Simulation summary

formula, symmetry, functional, remark, formation energy from the elements [eV per atom]
ordered HgSe0.25S0.75, "Amm2, no. 38", PET-OMat-S (machine-learned potential), -, -0.12
Rb2LiTcO4, "I-4, no. 82", r²SCAN, -, -1.76
Al4BP5, "R3m, no. 160", LDA, -, -0.42
ordered In0.375Al0.625P0.75Sb0.25, "R3m, no. 160", HSE06, doubtful: it includes the strain energy of another functional's geometry, -0.41
Mo3In, "P4/mmm, no. 123", optB88-vdW, -, 0.28
Y5Ga, "P4/mmm, no. 123", SevenNet-0 (machine-learned potential), -, -0.21
ordered In2CS0.5Se0.5, "I-4, no. 82", vdW-DF3-opt2, -, 0.15
Ba2ZnTe2F2, "P-4m2, no. 115", PBEsol, -, -2.30
ordered CsPbCl2.5Br0.5, "Amm2, no. 38", r2SCAN+SOC, -, -1.69
SnHfO3, "P21/m, no. 11", r²SCAN, -, -2.85
MoSnO4, P213, GAM, -, -1.63
Ti2Si3C5, Imm2, PBEsol, -, -0.13
CaLaAgCu, "F-43m, no. 216", HSE06, doubtful: it includes the strain energy of another functional's geometry, -0.21
Ir7Ga, "Fm-3m, no. 225", LDA, doubtful: it includes the strain energy of another functional's geometry, -0.06
Sr2Cu2Ag, "Immm, no. 71", r²SCAN, -, -0.07
Mg2YAg3, "P4/mmm, no. 123", PBEsol, -, -0.26
VFe2ZnN, "P4/mmm, no. 123", MACE-MPA-0 (machine-learned potential), not the ground state, -0.29
MoAu5, "Cmmm, no. 65", BLYP, not the ground state; doubtful: it includes the strain energy of another functional's geometry, 0.30
CaZrSiGeO7, "P1, no. 1", MACE-MPA-0 (machine-learned potential), -, -2.92
MoNi, "P4/mmm, no. 123", RPA@r2SCAN, -, 0.05
HgGaAlTeS2Se, "P1, no. 1", PBEsol+D3(BJ), -, -0.69
Zn6S5Se, "P31m, no. 157", mBEEF, doubtful: it includes the strain energy of another functional's geometry, -0.86
Hf2GeSb3, "P-4m2, no. 115", PET-OMat-S (machine-learned potential), -, -0.44
W3NbC4, Amm2, BEEF-vdW, -, -0.17